PBEsol predicts that randomly placed Sn atoms on Al sites in aluminum (Al) (space group Fm-3m) (5.8 defects per 100 lattice sites) has an electronic density of states at the Fermi energy, N(EF) of 0.42 states/(eV atom).
PBEsol gives randomly placed S atoms on Ir sites in iridium (Ir) (space group Fm-3m) (2.9 defects per 100 lattice sites) (remark: not fully relaxed) an electronic density of states at the Fermi energy, N(EF) of 0.89 states/(eV atom).
LDA on PBEsol geometries predicts that randomly placed S atoms on Cu sites in copper (Cu) (space group Fm-3m) (5.8 defects per 100 lattice sites) has an electronic density of states at the Fermi energy, N(EF) of 0.28 states/(eV atom).
PBEsol gives randomly placed V atoms on Ti sites in titanium disilicide (TiSi2) (space group Fddd) (c = 11.9/100 per lattice site, or 36% relative to Ti sites only) an electronic density of states at the Fermi energy, N(EF) of 0.24 states/(eV atom).
PBEsol predicts that Ta60Al15N25 in amorphous form (melt-and-quench method) (remark: a learned potential made the glass) has a D(EF) of 0.48 states/(eV atom).
PBEsol predicts that Ru36W54N10 in amorphous form (melt-and-quench method) (remark: a learned potential made the glass) has a D(EF) of 0.73 states/(eV atom).
r2SCAN on PBEsol geometries gives randomly placed Sn atoms on Si sites in nickel monosilicide (NiSi) (space group Pnma) (c = 6.2/100 per lattice site, or 12% relative to Si sites only) an electronic density of states at the Fermi energy, N(EF) of 0.26 states/(eV atom).
r2SCAN gives a free-standing 0.43 nm diameter [0001] nanowire of Cu2Al3 (space group P-3m1) (5-atom Al3Cu2 repeat unit) an electronic density of states at the Fermi energy, N(EF) of 0.625 states/(eV atom).
LDA on PBEsol geometries gives randomly placed Cu atoms on Ni sites in NiAl (space group Pm-3m) (25.0 per 100 lattice sites, or 50% of the Ni sites) an electronic density of states at the Fermi energy, N(EF) of 0.22 states/(eV atom).
PBEsol on rescaled r2SCAN geometries gives a free-standing 0.57 nm thick (001) film of tantalum phosphide (TaP) (space group I4_1md) (thickness: 4 atomic layers, termination: asymmetric (Ta on top), adsorbate: Cl (ordered, top side only), coverage: 9 atoms/nm²) a N(EF) per atom of the conductor of 0.606 states/(eV atom).
PBEsol on rescaled r2SCAN geometries predicts that a free-standing 1.88 nm thick (112) film of Al3Hf (space group I4/mmm) (TiAl3-type structure, 8-atomic-layer film) has an electronic density of states at the Fermi energy, N(EF) of 0.373 states/(eV atom).
r2SCAN predicts that a free-standing 1.12 nm thick (100) film of TaC (space group Fm-3m) (5 atomic layers) has an electronic density of states at the Fermi energy, N(EF) of 0.302 states/(eV atom).
LDA on PBEsol geometries gives randomly placed Ru atoms on Al sites in Ru2Al3 (space group I4/mmm) (6.0 per 100 lattice sites, or 10% of the Al sites, begun with parallel moments) an electronic density of states at the Fermi energy, N(EF) of 0.47 states/(eV atom).
r2SCAN predicts that a free-standing 0.38 nm thick (101) film of ditungsten nitride (W2N) (space group I4_1/amd) (thickness 6 atomic layers, W outermost on both faces, cuts 0.94 Å above the N/W layer beneath) has an electronic density of states at the Fermi energy, N(EF) of 0.899 states/(eV atom).
r2SCAN predicts that a free-standing 0.85 nm thick (110) film of OsAl (space group Pm-3m) (thickness of 4 atomic planes) has an electronic density of states at the Fermi energy, N(EF) of 0.762 states/(eV atom).
RPBE on rescaled r2SCAN geometries predicts that a free-standing 0.47 nm diameter [2-1-10] nanowire of Ti (space group P63/mmc) (3 atoms per repeat) has an electronic density of states at the Fermi energy, N(EF) of 1.11 states/(eV atom).
r2SCAN on rescaled PBEsol geometries predicts that a free-standing 3 nm thick (111) film of cobalt (Co) (space group Fm-3m) (thickness of 15 atomic planes) has an electronic density of states at the Fermi energy, N(EF) of 0.659 states/(eV atom).
RPBE on rescaled PBEsol geometries gives a free-standing 1.13 nm thick (111) film of platinum (Pt) (space group Fm-3m) (5 atomic layers thick, top surface covered by an ordered oxygen overlayer at 7.5 atoms nm⁻²) a N(EF) per atom of the conductor of 1.88 states/(eV atom).
PBEsol predicts that Mo48Si12N40 in amorphous form (melt-and-quench method) (remark: a learned potential made the glass) has a D(EF) of 0.47 states/(eV atom).
RPBE on rescaled r2SCAN geometries gives a free-standing 0.43 nm diameter [110] nanowire of trimolybdenum silicide (Mo3Si) (space group Pm-3n) (7-atom Mo5Si2 repeat unit) (remark: functionals differ widely on its moments) an electronic DOS per atom at the Fermi energy (smearing applied, Fermi energy in the bandgap) of 0.0001 states/(eV atom).
PBEsol gives randomly placed Ti atoms on Ru sites in ruthenium metal (Ru) (space group P6_3/mmc) (12.0 defects per 100 lattice sites) an electronic density of states at the Fermi energy, N(EF) of 0.86 states/(eV atom).
PBEsol on rescaled r2SCAN geometries predicts that a free-standing 1.13 nm thick (112) film of niobium arsenide (NbAs) (space group I4_1md) (thickness: 10 atomic layers, termination: asymmetric (Nb on top), adsorbate: H (ordered, top side only), coverage: 3.2 atoms/nm²) (remark: functionals differ widely on its moments) has a N(EF) per atom of the conductor of 0.624 states/(eV atom).
LDA on PBEsol geometries gives randomly placed Ar atoms on Ta sites in tantalum metal (Ta) (space group Im-3m) (3.0 defects per 100 lattice sites) (remark: many defects may have changed form on relaxing) an electronic density of states at the Fermi energy, N(EF) of 1.2 states/(eV atom).
PBEsol + non-self-consistent spin-orbit coupling on rescaled r2SCAN geometries gives a free-standing 0.58 nm diameter [2-1-10] nanowire of Pd2Al3 (space group P-3m1) (7-atom Al4Pd3 repeat unit) an electronic density of states at the Fermi energy, N(EF) of 0.632 states/(eV atom).